[r²SCAN] tetragonal CCoY (No. 131), at a temperature of 300 K: 100 × F_cubic/F_harmonic at classical thermal displacements = 15, percentage contribution of four-phonon processes to the scattering of heat-carrying phonons = 10, coherences' conductivity κ_C as a percentage of total lattice thermal conductivity = 1